Computed values

According to r2SCAN+U shifted to the HSE06 gap, monoclinic Co3CrO16P4 (Pm) has a refractive index for 589 nm light polarised parallel to the b-axis of 1.92, a n (λ = 589 nm, E at 29° to a) of 2.11 and a principal index of refraction at λ = 589 nm with vibration direction 30° from c of 2.32. According to r2SCAN+rVV10 shifted to the HSE06 gap, monoclinic Th(SO4)2·9H2O (P21/m) has a principal index of refraction at λ = 589 nm with vibration direction 17° from c of 1.53, a n (λ = 589 nm, E at 27° to a) of 1.55 and a refractive index for 589 nm light polarised parallel to the b-axis of 1.55.